Calculated properties

compound  space group  functional  result
HgVBr3  #2  r²SCAN+U+rVV10  DOS(EF) (with SOC) 0.24 per eV per atom
Ir2PtZn4  #65  r2SCAN meta-GGA  DOS(EF) (with SOC) 0.38 per eV per atom; atomization energy per atom with SOC 3.72 eV atom⁻¹
Au2In3  P63/mmc  r2SCAN meta-GGA  DOS(EF) (with SOC) 0.35 per eV per atom
HfCo2Al5  I4/mmm  r2SCAN meta-GGA  DOS(EF) (with SOC) 0.37 per eV per atom; atomization energy per atom with SOC 4.63 eV atom⁻¹
PdAgAu6  #38  r2SCAN meta-GGA  DOS(EF) (with SOC) 0.32 per eV per atom
LaPtAs  P63/mmc  r2SCAN meta-GGA  DOS(EF) (with SOC) 0.20 per eV per atom
indium monobismuthide (InBi)  #225  r²SCAN+rVV10  DOS(EF) (with SOC) 0.46 per eV per atom
CuPdTe4  #10  r2SCAN meta-GGA  DOS(EF) (with SOC) 0.46 per eV per atom
Hf2CSb  #194  r2SCAN meta-GGA  DOS(EF) (with SOC) 0.43 per eV per atom
Ni2TaAl  #194  r2SCAN meta-GGA  DOS(EF) (with SOC) 0.50 per eV per atom; atomization energy per atom with SOC 5.55 eV atom⁻¹
AuGaTe4  #12  r²SCAN+rVV10  DOS(EF) (with SOC) 0.35 per eV per atom
AgAu2Zn  #123  r2SCAN meta-GGA  DOS(EF) (with SOC) 0.26 per eV per atom
BaAg2InTe4  #121  r²SCAN+rVV10  DOS(EF) (with SOC) 0.38 per eV per atom
Sc2CoAu  #123  r2SCAN meta-GGA  DOS(EF) (with SOC) 0.47 per eV per atom
HfV3In2C2  #156  r2SCAN meta-GGA  DOS(EF) (with SOC) 0.53 per eV per atom
HfMnIn5  #123  r2SCAN meta-GGA  DOS(EF) (with SOC) 0.34 per eV per atom
Sr3La3YTe8  #166  r²SCAN+rVV10  DOS(EF) (with SOC) 0.35 per eV per atom
Sr2Pt2Zn3  #12  r2SCAN meta-GGA  DOS(EF) (with SOC) 0.40 per eV per atom
V2WCr  #216  r2SCAN meta-GGA  DOS(EF) (with SOC) 0.99 per eV per atom; atomization energy per atom with SOC 5.07 eV atom⁻¹
Sr2MgCu4Sn3  P-4m2  r2SCAN meta-GGA  DOS(EF) (with SOC) 0.41 per eV per atom
Rb2IrN2  #164  r²SCAN+rVV10  DOS(EF) (with SOC) 0.19 per eV per atom; atomization energy per atom with SOC 3.70 eV atom⁻¹
Y3NiIn3Sn2  #189  r2SCAN meta-GGA  DOS(EF) (with SOC) 0.46 per eV per atom
Sc2Pt2Zn  #127  r2SCAN meta-GGA  DOS(EF) (with SOC) 0.65 per eV per atom; atomization energy per atom with SOC 4.96 eV atom⁻¹
Tl3CrSn2Te6  C2/m  r²SCAN+rVV10  DOS(EF) (with SOC) 0.37 per eV per atom